DFT results

- C15 NbCr2 (space group Fd-3m), Bi substituting for Cr, 1 in 16: hybrid DFT (HSE06) substitution energy 0.3 eV
- Ta2Se (space group P4/nmm), B substituting for Se, 1 in 8: r2SCAN+rVV10 substitution energy 1.3 eV
- Cd2Cs3Pb2Rb (space group Pm), substitutional Tl on the Pb site (site 2 of 2), 1 in 8: DFT (r2SCAN) substitution energy 0.8 eV
- A15 Nb3Si, substitutional Cd on the Si site, 1 in 8: DFT-PBEsol substitution energy 2.4 eV
- Cd2Hg4Te7Zn (space group Cm), substitutional I on the Te site (site 4 of 7), 1 in 21: DFT-PBEsol (remark: doubtful) substitution energy 0.3 eV
- Ca2Pt3Sn (space group R-3m), substitutional Ni on the Pt site, 1 in 12: DFT (r2SCAN) substitution energy 1.2 eV
- Ni3Si3Y (space group I4/mmm), substitutional Au on the Ni site (5-fold site), 1 in 12: DFT (r2SCAN) substitution energy 1.1 eV
- AuIn3Zr4 (space group P4/mmm), substitutional Hf on the Zr site (next to 8 In and 4 Zr), 1 in 16: DFT (r2SCAN) substitution energy 0.4 eV
- MgGeP2 (space group I-42d), Au substituting for Mg, 1 in 10: hybrid DFT (HSE06) (remark: doubtful: it includes the strain energy of another functional's geometry) substitution energy 2.1 eV
- MgNi4Sc (space group F-43m), substitutional Mn on the Ni site, 1 in 16: r2SCAN+rVV10 (remark: doubtful: it includes the strain energy of another functional's geometry) substitution energy 0.2 eV
- SSb2Te2 (space group R-3m), substitutional As on the Sb site, 1 in 14: rVV10 substitution energy 0.4 eV
- beta-Mn-type Al2CMo3, substitutional Tl on the Al site, 1 in 8: SevenNet-l3i5 (machine-learned potential) substitution energy 2.4 eV
- Co2Sn3Y3 (space group P-1), substitutional Bi on the Sn site (3-fold site), 1 in 12: MACE-MPA-0 (machine-learned potential) substitution energy 0.4 eV
- Hf3NiSi3 (space group C2/m), Ge substituting for Si (next to 7 Hf, 1 Ni and 1 Si), 1 in 18: hybrid DFT (HSE06) (remark: doubtful: it includes the strain energy of another functional's geometry) substitution energy 0.4 eV
- O6ScY3 (space group R-3), substitutional In on the Sc site (site 1 of 2), 1 in 4: DFT-PBEsol substitution energy 5.2 eV
- Co3Sn7 (space group Im-3m), substitutional Ga on the Sn site (7-fold site), 1 in 28: DFT (r2SCAN) (remark: doubtful) substitution energy -0.5 eV
- MgTa2S4 (space group Imm2), Sb substituting for S (4-fold site), 1 in 20: DFT (r2SCAN) substitution energy 3.2 eV
- C5MoTa2Zr2 (space group Cm), substitutional Sn on the Ta site (site 1 of 2), 1 in 6: PET-OMAD-S (machine-learned potential) substitution energy 5.3 eV
- AlGa2Pt4Sr (space group R-3m), substitutional Na on the Sr site, 1 in 4: PET-OMAD-S (machine-learned potential) substitution energy 1.7 eV
- Rb2SSb2Se3 (space group P1), substitutional As on the Se site (site 1 of 3), 1 in 12: PET-OMat-S (machine-learned potential) substitution energy 1.7 eV
- Te6Zr5 (space group P-3m1), substitutional I on the Te site (site 1 of 3), 1 in 18: r2SCAN+SOC (remark: doubtful: it includes the strain energy of another functional's geometry) substitution energy 0.7 eV
- BSe3Te4Y8 (space group R-3m), substitutional I on the Te site (site 1 of 2), 1 in 8: DFT (r2SCAN) substitution energy 0.6 eV
- Al2BaMgZn2 (space group P-3m1), substitutional In on the Zn site, 1 in 8: PET-OMat-S (machine-learned potential) substitution energy 0.1 eV
- AgTi2 (space group I4/mmm), substitutional W on the Ag site, 1 in 9: rev-vdW-DF2 (remark: doubtful: it includes the strain energy of another functional's geometry) substitution energy 1.0 eV